When tetragonal CdCu₂Se₄Si (space group I-42m) (element: Se) is calculated with r²SCAN, initial state alone, the mean initial-state E_B(Se 3d5/2) is 53.80 eV and the largest initial-state Se 3d5/2 core-level shift between any two sites is 0.00 eV.